Computed values

## SrAgBi2O6 [Cmmm]
DFT (PBEsol) results
volumetric mass density: 7.56 g cm⁻³
density of states at the Fermi level: 0.29 per eV per atom